Computed values

An In atom (neighbours O at 2.10, 2.15, 2.18, 2.23, 2.24 and 2.34 Å; nearest metal Ga at 2.98 Å; 4.17 Å from the defect) at interstitial H (charge 0; as H on metal; nearest metals Zn at 1.7 Å, In at 1.9 Å, Ga at 2.8 Å, Zn at 2.8 Å and In at 2.9 Å) in amorphous InGaZnO4 was studied in DFT (r2SCAN) (remark: a learned potential made the glass; the structure isn't a minimum in HSE06; this form is never the stable one in HSE06), where its atomic s spin population ρs in the PAW sphere equals -0.001 electrons, its p spin population ρp inside the atom's PAW sphere equals -0.001 electrons and its d contribution to the atomic spin moment inside the PAW sphere equals 0.001 electrons.